Calculated properties

NbRu3O8 in C2/m
functional: SevenNet-l3i5 (machine-learned potential)
remark: without LO-TO splitting
highest Γ-point phonon frequency: 705 cm^-1

MnBeSe2 in P-4m2, spins parallel
functional: r2SCAN0
total magnetic moment per atom: 1.25 μB per atom

AlGa3Te3Se in Cm, #8
functional: HSE06+D3
volume: 29.5 Å^3/atom

Ga5Sb3N5As3 in Pm, #6
functional: r2SCAN-L
D(E) averaged from about 0.4 eV below to about 0.4 eV above E_F: 0.232 states/eV per atom